[r²SCAN] a-In–Ga–Zn–O with cation ratio In:Ga:Zn = 2:1:3, O atom (bonded to 3 In and 1 Zn; to 2 In and 2 Zn without the defect; 3.20 Å from the defect) at interstitial H (charge +1; as a hydroxyl; nearest metals Zn at 2.4 Å, Zn at 2.4 Å, In at 2.7 Å, In at 2.8 Å and In at 2.8 Å) (remark: such values missed their lab check; a learned potential made the glass): ¹⁷O quadrupolar coupling constant C_Q = 1.80 MHz, EFG asymmetry parameter η = 0.28
[LAK on r²SCAN geometries] am-InGaZnO4, O atom (of a hydroxyl; neighbours Ga at 1.90 Å (which has 4 O), In at 2.17 Å (5 O); H at 0.981 Å; 0.98 Å from the defect) at interstitial H (charge +1; as a hydroxyl; nearest metals Ga at 2.5 Å, Ga at 2.6 Å, In at 2.6 Å, Ga at 2.9 Å and Zn at 3.1 Å) (remark: such values missed their lab check; a learned potential made the glass): ¹⁷O quadrupolar coupling constant C_Q = 7.53 MHz, EFG asymmetry parameter η = 0.62
[HSE06 on r²SCAN geometries] a-In–Ga–Zn–O with cation ratio In:Ga:Zn = 1:3:2, O atom (bonded to 1 Ga and 2 Zn; 2.90 Å from the defect) at interstitial H (charge -1; as H on metal; nearest metals Ga at 1.6 Å, Zn at 1.8 Å, Ga at 3.0 Å, Ga at 3.3 Å and Zn at 3.4 Å) (remark: such values missed their lab check; a learned potential made the glass; usually not the lowest form at this charge): ¹⁷O quadrupolar coupling constant C_Q = 5.80 MHz
[HSE06 on r²SCAN geometries] amorphous oxide of In and Ga in the atomic ratio 3:1, O atom (bonded to 4 In; 3.18 Å from the defect) at an O vacancy (charge +2; the missing O was bonded to 4 In; nearest metals In at 2.3 Å, In at 2.3 Å, In at 2.5 Å, In at 3.0 Å and In at 3.2 Å) (remark: such values missed their lab check; a learned potential made the glass; includes a lasting rearrangement of the glass): ¹⁷O quadrupolar coupling constant C_Q = 4.38 MHz
[HSE06 on r²SCAN geometries] amorphous In-Ga-Zn oxide (In:Ga:Zn = 1:3:6), O atom (bonded to 2 In and 2 Zn; 2.84 Å from the defect) at an O vacancy holding one H (charge +1; as H on metal; the missing O was bonded to 1 In and 2 Zn; nearest metals Zn at 1.9 Å, In at 2.1 Å, Zn at 2.4 Å, Zn at 3.0 Å and Zn at 3.0 Å) (remark: such values missed their lab check; a learned potential made the glass): ¹⁷O quadrupolar coupling constant C_Q = -3.30 MHz
[r²SCAN with semicore states] a-In–Ga–Zn–O with cation ratio In:Ga:Zn = 4:1:1, O atom (bonded to 3 In and 1 Ga at 2.00 to 2.42 Å), quenched, defect-free, sample ID 4 (remark: such values missed their lab check; a learned potential made the glass): ¹⁷O quadrupolar coupling constant C_Q = -3.80 MHz
[r²SCAN] amorphous In-Ga-Zn oxide (In:Ga:Zn = 5:1:6), O atom (bonded to 2 In and 2 Zn at 1.95 to 2.24 Å), defect-free, quenched sample 2 (remark: such values missed their lab check; a learned potential made the glass): ¹⁷O quadrupolar coupling constant C_Q = -2.42 MHz, EFG asymmetry parameter η = 0.88
[LAK on r²SCAN geometries] amorphous oxide of In and Ga in the atomic ratio 1:2, O atom (bonded to 1 In and 2 Ga; 2.98 Å from the defect) at an O vacancy holding one H (charge +1; as H on metal; the missing O was bonded to 1 In and 2 Ga; nearest metals Ga at 1.9 Å, Ga at 2.0 Å, In at 2.3 Å, In at 3.3 Å and Ga at 3.5 Å) (remark: such values missed their lab check; a learned potential made the glass): ¹⁷O quadrupolar coupling constant C_Q = 4.15 MHz
[LAK on r²SCAN geometries] amorphous oxide of In and Ga in the atomic ratio 1:1, O atom (bonded to 1 In and 2 Ga; 2.58 Å from the defect) at interstitial H (charge -1; as a hydroxyl; nearest metals Ga at 2.5 Å, In at 2.6 Å, Ga at 2.8 Å, In at 3.2 Å and In at 3.3 Å) (remark: such values missed their lab check; a learned potential made the glass; metals trap two of the electrons, and in HSE06 such forms are almost never as stable as charge +1): ¹⁷O quadrupolar coupling constant C_Q = 5.76 MHz
[r²SCAN] a-In–Ga–Zn–O with cation ratio In:Ga:Zn = 2:2:1, O atom (bonded to 1 In, 2 Ga and 1 Zn at 1.93 to 2.43 Å), quenched, defect-free, sample ID 5 (remark: such values missed their lab check; a learned potential made the glass): ¹⁷O quadrupolar coupling constant C_Q = 2.95 MHz, EFG asymmetry parameter η = 0.78
[HSE06 on r²SCAN geometries] a-In–Ga–Zn–O with cation ratio In:Ga:Zn = 4:2:3, O atom (bonded to 1 In, 1 Ga and 1 Zn at 1.80 to 2.08 Å), quenched, defect-free, sample ID 2 (remark: such values missed their lab check; a learned potential made the glass): ¹⁷O quadrupolar coupling constant C_Q = 4.42 MHz
[r²SCAN] a-In–Ga–Zn–O with cation ratio In:Ga:Zn = 3:1:2, O atom (bonded to 2 In and 1 Zn at 1.89 to 2.11 Å), quenched, defect-free, sample ID 1 (remark: such values missed their lab check; a learned potential made the glass): ¹⁷O quadrupolar coupling constant C_Q = 3.38 MHz, EFG asymmetry parameter η = 0.33
[r²SCAN] a-In–Ga–Zn–O with cation ratio In:Ga:Zn = 10:1:1, O atom (bonded to 3 In and 1 Zn; to 3 In without the defect; 2.26 Å from the defect) at an O vacancy (charge +2; the missing O was bonded to 2 In and 1 Zn; nearest metals In at 2.1 Å, Zn at 2.2 Å, In at 2.6 Å, In at 3.3 Å and In at 3.4 Å) (remark: such values missed their lab check; a learned potential made the glass; the sign means little, as η is near 1): ¹⁷O quadrupolar coupling constant C_Q = 2.60 MHz, EFG asymmetry parameter η = 0.96
[HSE06 on r²SCAN geometries] a-In–Ga–Zn–O with cation ratio In:Ga:Zn = 1:1:2, O atom (bonded to 1 In and 3 Zn at 1.93 to 2.13 Å), quenched, defect-free, sample ID 1 (remark: such values missed their lab check; a learned potential made the glass): ¹⁷O quadrupolar coupling constant C_Q = -2.51 MHz
[LAK on r²SCAN geometries] amorphous oxide of Ga and Zn in the atomic ratio 5:1, O atom (bonded to 2 Ga and 1 Zn; 3.69 Å from the defect) at an O vacancy holding one H (charge -1; as H on metal; the missing O was bonded to 3 Ga; nearest metals Ga at 1.5 Å, Ga at 1.7 Å, Ga at 1.9 Å, Ga at 3.3 Å and Ga at 3.5 Å) (remark: such values missed their lab check; a learned potential made the glass; metals trap two of the electrons, and in HSE06 such forms are almost never as stable as charge +1): ¹⁷O quadrupolar coupling constant C_Q = 5.60 MHz
[HSE06 on r²SCAN geometries] a-In–Ga–Zn–O with cation ratio In:Ga:Zn = 2:1:2, O atom (bonded to 1 In and 2 Zn; to 1 In, 1 Ga and 2 Zn without the defect; 1.59 Å from the defect) at interstitial H (charge -1; as a hydroxyl; nearest metals Zn at 2.4 Å, In at 2.5 Å, Zn at 2.7 Å, Zn at 2.7 Å and In at 2.9 Å) (remark: such values missed their lab check; a learned potential made the glass; metals trap two of the electrons, and in HSE06 such forms are almost never as stable as charge +1; includes a lasting rearrangement of the glass; the sign means little, as η is near 1): ¹⁷O quadrupolar coupling constant C_Q = 2.99 MHz
[r²SCAN] amorphous In-Ga-Zn oxide (In:Ga:Zn = 1:1:4), O atom (bonded to 3 In and 1 Zn; 3.87 Å from the defect) at interstitial H (charge -1; as H on metal; nearest metals In at 1.8 Å, Ga at 2.4 Å, Zn at 2.6 Å, Zn at 2.7 Å and Ga at 3.3 Å) (remark: such values missed their lab check; a learned potential made the glass; usually not the lowest form at this charge): ¹⁷O quadrupolar coupling constant C_Q = 2.25 MHz, EFG asymmetry parameter η = 0.81
[HSE06 on r²SCAN geometries] amorphous In-Zn oxide (In:Zn = 1:3), O atom (bonded to 1 In and 3 Zn; 3.11 Å from the defect) at an O vacancy holding one H (charge +1; as H on metal; the missing O was bonded to 1 In and 3 Zn; nearest metals Zn at 1.9 Å, Zn at 2.0 Å, In at 2.3 Å, Zn at 2.4 Å and Zn at 3.1 Å) (remark: such values missed their lab check; a learned potential made the glass): ¹⁷O quadrupolar coupling constant C_Q = -2.09 MHz
[LAK on r²SCAN geometries] amorphous In-Ga-Zn oxide (In:Ga:Zn = 3:1:1), O atom (bonded to 3 In and 1 Zn; 3.68 Å from the defect) at an O vacancy (charge +2; the missing O was bonded to 2 In and 2 Zn; nearest metals Zn at 2.2 Å, In at 2.4 Å, In at 2.5 Å, Zn at 2.7 Å and Ga at 3.4 Å) (remark: such values missed their lab check; a learned potential made the glass): ¹⁷O quadrupolar coupling constant C_Q = -2.94 MHz
[r²SCAN with semicore states] a-In–Ga–Zn–O with cation ratio In:Ga:Zn = 5:1:3, O atom (bonded to 4 In at 2.09 to 2.24 Å), quenched, defect-free, sample ID 2 (remark: such values missed their lab check; a learned potential made the glass): ¹⁷O quadrupolar coupling constant C_Q = 1.97 MHz
[HSE06 on r²SCAN geometries] amorphous In-Zn oxide (In:Zn = 1:1), O atom (bonded to 3 In and 1 Zn; 3.50 Å from the defect) at an O vacancy holding one H (charge +1; as H on metal; the missing O was bonded to 1 In and 3 Zn; nearest metals Zn at 1.9 Å, Zn at 2.0 Å, Zn at 2.1 Å, Zn at 2.7 Å and In at 3.0 Å) (remark: such values missed their lab check; a learned potential made the glass; includes a lasting rearrangement of the glass; the sign means little, as η is near 1): ¹⁷O quadrupolar coupling constant C_Q = -2.91 MHz
[LAK on r²SCAN geometries] a-In–Ga–Zn–O with cation ratio In:Ga:Zn = 2:1:1, O atom (bonded to 2 In and 1 Ga; 2.79 Å from the defect) at an O vacancy holding one H (charge +1; as H on metal; the missing O was bonded to 2 In, 1 Ga and 1 Zn; nearest metals In at 2.1 Å, Zn at 2.2 Å, In at 2.2 Å, Ga at 2.5 Å and Zn at 3.0 Å) (remark: such values missed their lab check; a learned potential made the glass): ¹⁷O quadrupolar coupling constant C_Q = 3.93 MHz